Crystal; Space group; Functional; Result
Cd3HgZn3Te7; R3m, #160; HSE06; theoretical band gap Eg 1.12 eV
Ni4Au; C2/m, #12; r2SCAN; "a-axis length 4.539 Å; b lattice parameter 2.618 Å; c-axis length 10.43 Å; theoretical density 11.69 g/cm³; mean distance to the closest neighbouring atom 2.470 Å; mean separation ⟨d⟩ between gold and its 12 closest neighbors 2.681 Å"